crystal  space group  case  method  remark  result
thermal ALD MoSi<sub>2</sub> (substrate: hexagonal MoSi<sub>2</sub>(10-11), termination: Si, pulse order: MoCl<sub>5</sub>, SiH<sub>4</sub>)  -  doses: 10 Pa for 2 s then 100 Pa for 10 s, with 5 s purges  a mean-field microkinetic model on r²SCAN+rVV10//rev-vdW-DF2 (worse than guessing on published processes)  this model missed its lab check; some by-products' volatility is assumed; saturation is unsure, as dense layers rebuild the surface; no growth of MoSi2; that may be false, as this functional puts deposition too far uphill  net areal density of Mo atoms added per cycle at 100 °C 0.00 atoms/nm²; net areal density of Si atoms added per cycle at 100 °C 0.00 atoms/nm²
Co  P6<sub>3</sub>/mmc, No. 194  isolated 2.97 nm thick (0001) slab, 15 atomic layers, 300 K, current along [1-100]  RPBE on rescaled PBEsol geometries  not checked against measurements  ballistic conductance per unit width 41.4 G₀/nm; area-normalized ballistic conductance 1.05 ×10¹⁵ S/m²; bulk-normalized ballistic conductance per area 1.02; conductivity relative to bulk at the same constant relaxation time 1.02; majority-spin fraction of the ballistic conductance 44 %
c-In<sub>2</sub>O<sub>3</sub>  -  Mo<sub>In</sub>–C<sub>O</sub> pair, charge +3, C1 symmetry, local vibrational mode: the 2nd highest of 2  DFT-r2SCAN  its lab check passed, but had no case like this  harmonic isotope shift ν(¹³C) − ν(¹²C) for substitution of the defect C atom -14.3 cm⁻¹
Si(100)-(2×1), with one H on each dimer atom  -  surface Si atom (bonded to H and 2 Si, and to O of the adsorbate; 0.1 Å above the adsorbate-free surface's top heavy atom; one of 2 alike) beside reacted N2O (split into N2 (with no bond to the surface) and O (on Si)), coverage 0.85 per nm²  r²SCAN ΔSCF on r²SCAN+rVV10 geometries  other products may be lower  Si 2p3/2 core-electron binding energy (CEBE) from the adsorbate-free substrate's vacuum level on a scale anchored to one measured line 105.04 eV; Si 2p3/2 relative binding energy (substrate line set to zero) 1.19 eV; initial-state contribution to the Si 2p3/2 core-level shift relative to the substrate peak 0.53 eV; final-state component of the Si 2p3/2 CLS (referenced to the substrate line) 0.66 eV
polar orthorhombic (Pca21) HfO2 with In on 12.5% of the cation sites and Nb on 12.5% of the cation sites  -  stress-free, one quasi-random Hf24In4Nb4O64 cell, uniform polarization reversal through the tetragonal structure  DFT (LDA)  not checked against measurements; the tetragonal structure is no minimum here, so the path may pass by others  barrier height for polarization switching 65.2 meV per formula unit; energy of the polarization-reversed state with respect to the starting state, for a fixed dopant arrangement 0.0 meV per formula unit; spontaneous polarization P<sub>s</sub> (half the switched charge along c) 56.7 μC cm⁻²
one Mo atom on a free-standing trigonal-prismatic (1H) WS<sub>2</sub> monolayer missing two adjacent S atoms from its upper face  -  -  RPBE on r²SCAN+rVV10 geometries  not checked against measurements; assumes that the spin changes freely  E<sub>b</sub>(top→bottom) through the sheet, referenced to the landing site 4.39 eV; activation energy for passing through the sheet from below, starting from the landing site 1.79 eV
amorphous oxide with a metal composition of In:Ga:Zn = 3:1:2  -  In atom (bonded to 6 O at 2.13 to 2.56 Å), defect-free, quenched sample 3  LAK on r²SCAN geometries  such values missed their lab check, which had only other elements; a learned potential made the glass  quadrupole coupling constant C_Q of ¹¹⁵In 182 MHz
non-crystalline SiO<sub>2</sub> with 4.1 surface OH groups per square nanometer  -  reaction O-[C3H9Si]* + Hf(MeCp)2Me2 → O-Hf(MeCp)2Me* + [C3H9Si]Me (Hf(MeCp)2Me2 = dimethylbis(methylcyclopentadienyl)hafnium) at a full inhibitor layer of (dimethylamino)trimethylsilane (bound by SiMe3(NMe2) + H* → SiC3H9* + C2H7N; 2.8 per nm²), 1.45 nm² cell, gas at 10 Pa  transition-state theory on r²SCAN+rVV10  not checked against measurements; a higher saddle may lie on the way; one patch of a glass that a learned potential made; the slab has a lower form; with estimated vibrations  lg(A/s⁻¹) for the forward reaction of the adsorbed reactant, T = 250 °C 12.2; log10[k(250 °C)/s⁻¹] for the adsorbed precursor state reacting -18.1
dissociation of adsorbed CH<sub>3</sub>N(CH<sub>2</sub>)CH<sub>2</sub>CH(CH<sub>3</sub>)O into adsorbed CH<sub>3</sub>CH(O)CH<sub>2</sub>N(CH<sub>2</sub>)CH<sub>2</sub> and an adsorbed H atom on Ni-terminated δ-Ni<sub>2</sub>Si(100) (axes b < a < c)  -  -  harmonic transition-state theory on rev-vdW-DF2  this method missed its lab check on barriers  base-10 logarithm of the forward reaction rate constant in s⁻¹ at 200 °C 7.0; base-10 logarithm of the forward reaction rate constant in s⁻¹ at 300 °C 8.0; base-10 logarithm of the forward reaction rate constant in s⁻¹ at 400 °C 8.8; log10 of the reverse rate coefficient in s⁻¹ per surface site at 300 °C, for unit coverages of the reacting species 8.1
SiF(CH<sub>3</sub>)<sub>2</sub> adsorbed on the W(110) surface  -  -  optB88-vdW//rev-vdW-DF2  the same calculation in rev-vdW-DF2 missed its lab check  E<sub>f</sub> (vs. CH<sub>4</sub>(g), SiH<sub>4</sub>(g), HF(g), H<sub>2</sub>(g)) -2.06 eV
gaseous RhCp(PH3)  -  name: (cyclopentadienyl)(phosphine)rhodium  ωB97M-V//ωB97X-D3(BJ)  a ground state's spin is unsure  ground-state 2S + 1 value 3
In<sub>4</sub>Sr  C2/m, No. 12  r2SCAN structure, axes b < c < a  LAK + Boltzmann transport with a constant mean free path  the same calculation in r2SCAN missed its lab check; the mean Hall coefficient's sign depends on the scattering that is assumed; so anisotropic that a polycrystal's value can lie far from the mean  directional mean of the ordinary Hall coefficient for ω<sub>cτ</sub> ≪ 1 at 295 K (R<sub>H</sub> < 0 for electrons) -0.477 ×10⁻¹⁰ m³/C
4H-SiC(0001), with one H on each top Si atom  -  etch step (*C)3SiH + I(g) → (*C)3Si• + HI(g) (I• taking H), 0.98 nm² cell  r²SCAN+rVV10  on the hexagonally stacked one of this polytype's two terraces  vacuum-aligned HOMO level of the starting slab -6.13 eV; slab LUMO energy vs. vacuum before the reaction step -3.29 eV; E<sub>HOMO</sub> of the reacted slab (E<sub>vac</sub> = 0, any gas product removed) -5.37 eV; lowest unoccupied energy level of the slab relative to vacuum after the reaction step and removal of any gaseous product -3.63 eV
the gas-phase reaction Si5H12 + HF → Si(SiH3)3F + SiH4  -  -  CCSD(T)//PBE0-D3(BJ)  not checked against measurements  enthalpy change of the reaction at 298 K -83.2 kJ/mol
dual cation-doped m-HfO<sub>2</sub> (P21/c) with La on 6.25% and Si on 3.12% of cation sites and charge-compensating vacancies on 1.56% of O sites  -  stress-free, one quasi-random Hf29La2SiO63 cell  DFT-PBEsol  not checked against measurements  average high-frequency dielectric constant ε<sub>∞</sub> 4.84
gaseous AlMe(O2CH)  -  name: (formato)(methyl)aluminium  ωB97M-V//ωB97X-D3(BJ)  -  Al 3s character of the excess-electron orbital in the rearranged anion 40 %; Al 3p character of the excess-electron orbital in the rearranged anion 30 %; C 2p character of the excess-electron orbital in the rearranged anion 12 %; O 2p character of the excess-electron orbital in the rearranged anion 4 %; contribution from outside the free atoms' occupied shells to the added electron's orbital in the rearranged anion 7 %; root-mean-square (RMS) radius of the attached electron's orbital in the structurally rearranged anion 2.1 Å
Si_2O≡Si dangling bond near the Si(001)/Al<sub>2</sub>O<sub>3</sub> interface  -  0.6 Å into the Si from interface 1, the upper (001) face of Si against Al2O3, total charge +1, reaction: Si-H + H in a bond of the channel → bare Si + H2  r²SCAN + transition-state theory with a kT/h prefactor  one path at one site in one model; an end point may not be fully relaxed; more than one step, with one saddle converged; the same calculation in HSE06 missed its lab check  log10 of the zero-point-energy-corrected forward reaction frequency in Hz (s⁻¹) at 125 °C 3.0; log10 of the zero-point-energy-corrected forward reaction frequency in Hz (s⁻¹) at 400 °C 7.3
a-Si<sub>2</sub>N<sub>2</sub>O  -  one N2 molecule, at one cell's bottleneck, in a ring of 5 Si, 4 N and 1 O atoms, centred 1.87 Å from the nearest atom of the undisturbed glass, closest contact N to O 2.18 Å  PBE0-D3(BJ) on r²SCAN+rVV10 geometries  not checked against measurements; a learned potential made the glass; for the intact gas, which may also react with the glass  activation energy for permeation, from the gas phase to the top of the easiest path through the glass 4.74 eV; E<sub>TS</sub> − E<sub>min</sub> for diffusion (TS: highest point of the easiest path through the glass, min: lowest-energy site) 4.55 eV
amorphous oxide with a metal composition of In:Ga:Zn = 4:1:1  -  In atom (neighbours O at 2.11, 2.13, 2.15, 2.22 and 2.27 Å; H at 1.82 Å; nearest metal Zn at 3.17 Å; 1.82 Å from the defect) at interstitial H (charge -1; as H on metal; nearest metals In at 1.8 Å, In at 2.1 Å, Zn at 2.2 Å, Zn at 2.8 Å and Ga at 3.0 Å)  LAK ΔSCF on r²SCAN geometries  not checked against measurements; a learned potential made the glass; the structure isn't a minimum in HSE06; usually not the lowest form at this charge; without the cell's charged background, about 0.2 eV higher per unit of positive charge  In 3d chemical shift in binding energy, referenced to the average of all In sites in the defect-free film -0.42 eV
gas-phase dissociation HfCl4(NMe3) → HfCl3(NMe3) + Cl  -  -  PBE0-D3(BJ)//ωB97X-D3(BJ)  not checked against measurements  bond cleavage energy at 0 K 5.05 eV
Al<sub>2</sub>Cu  I4/mcm, No. 140  B bound to the Cu vacancy  r²SCAN+rVV10 on rescaled r²SCAN geometries  not checked against measurements  log10 of the vacancy-to-host-atom ratio at which half of the boron is trapped at 100 °C -10.5; log10 of the vacancy-to-host-atom ratio at which half of the boron is trapped at 400 °C -6.1; log10 of the vacancy-to-host-atom ratio at which half of the boron is trapped at 800 °C -4.1
monolayer α-In<sub>2</sub>Se<sub>3</sub> (tetrahedral side down) atop monolayer α-In<sub>2</sub>Se<sub>3</sub> (tetrahedral side up) in the AcBbA BcCaB arrangement  -  under a vertical pressure of 4 GPa, sites lettered from the bottom, anions in capitals  HSE06-D3(BJ) on r²SCAN+rVV10 geometries  not checked against measurements; a layer's own planes slip at some shifts, so it may keep its form only by symmetry  ΔV (top vacuum − bottom vacuum) 0.1 mV
non-crystalline HfO<sub>2</sub> with 6.7 surface OH groups per square nanometer  -  bis(cyclopentadienyl)dimethylhafnium adsorbed on a full inhibitor layer of butanethiol (bound by BuSH + OH* → C4H9S* + H2O; 3.3 per nm²), less one molecule per cell,, 1.19 nm² cell  transition-state theory on optB88-vdW//r²SCAN+rVV10  not checked against measurements; one patch of a glass that a learned potential made; with estimated vibrations  Arrhenius activation energy for molecular desorption (250 °C) 0.93 eV; decadic logarithm of the molecular desorption rate constant in s⁻¹ at 150 °C 6.7; decadic logarithm of the molecular desorption rate constant in s⁻¹ at 250 °C 8.9; decadic logarithm of the molecular desorption rate constant in s⁻¹ at 350 °C 10.3
Pt  Fm-3m, No. 225  isolated 1.18 nm thick (100) slab, 6 atomic layers  RPBE on rescaled PBEsol geometries  not checked against measurements  energy per atom relative to the bulk crystal at 0 K 0.266 eV atom⁻¹; effective surface energy γ<sub>eff</sub> at 0 K (excess energy per nominal area) 1.60 J/m2
amorphous InGaZnO<sub>4</sub>  -  H atom (neighbours Zn at 1.59 Å (which has 3 O), Zn at 1.74 Å (4 O); nearest O at 2.42 and 2.57 Å) at interstitial H (charge -1; as H on metal; nearest metals Zn at 1.6 Å, Zn at 1.7 Å, Ga at 2.5 Å, Ga at 2.8 Å and In at 3.5 Å)  HSE06 on r²SCAN geometries  such values missed their lab check, which had only other elements; a learned potential made the glass; usually not the lowest form at this charge; includes a lasting rearrangement of the glass  ²H quadrupole coupling constant C_Q 0.072 MHz; η<sub>Q</sub> 0.34
an isolated pair of neutral Li and Re atoms  -  lowest electronic state found, relative to the separate atoms  scalar-relativistic ωB97M-V  not checked against measurements  interaction energy at a separation of 0.125 Å 9389.3 eV; interaction energy at a separation of 0.15 Å 6687.9 eV; interaction energy at a separation of 0.2 Å 3692.4 eV; interaction energy at a separation of 0.25 Å 2241.5 eV; interaction energy at a separation of 0.3 Å 1464.5 eV; interaction energy at a separation of 0.35 Å 1002.2 eV
DMATMS/Ta(110) adsorption system with a bare substrate surface  -  coverage 0.81 per nm², intact  vdW-DF2  -  length of the shortest adsorbate-to-surface N-Ta bond 2.74 Å
NHNH_ad → 2 NH_ad on Cu(111)  -  -  rev-vdW-DF2  -  d<sub>TS</sub>(N–N) of the breaking bond 1.88 Å; modulus of the imaginary harmonic frequency of the transition structure on a rigid slab 482 cm⁻¹; net Bader charge of the adsorbate at the transition state -1.00 e; ZPE correction to the forward barrier -0.07 eV
zinc-blende SiGe  F-43m  Se on Si's site, an ordered alloy, net spin 0 μB at charge +2 and 1 μB at charge +1  DD-r²SCAN  such barriers missed their lab check, and real ones can be far lower  classical hole capture barrier at charge +1 from the configuration coordinate diagram 0.82 eV; nonradiative hole capture barrier in the Marcus approximation, charge state +1 before capture 0.76 eV
ionizing electron–W(CO)(PH<sub>3</sub>) collision in the gas phase that yields the W(PH<sub>3</sub>) cation, a neutral CO fragment and 2 free electrons  -  -  B2GP-PLYP-D3(BJ)//ωB97X-D3(BJ)  not checked against measurements  thermodynamic threshold (T = 0 K) 8.11 eV
initially bare Al(111), after adsorbing 4.8 F per nm²  -  reaction F(g) → F(surface), 0.83 nm² cell  RPBE//r²SCAN+rVV10  r2SCAN+rVV10 missed its lab check; a rebuilt layer, which a real surface needn't reach  cumulative average reaction energy up to this coverage, starting from zero -5.04 eV
isolated Ir adatom at an Al-alloyed A-type step edge on Ir(111) (Al in alternate edge sites)  -  -  r²SCAN+rVV10  the adatom is metastable, as it's lower once it enters or rearranges the surface; the added element's arrangement is assumed  energy at the lower step edge relative to the terrace -1.799 eV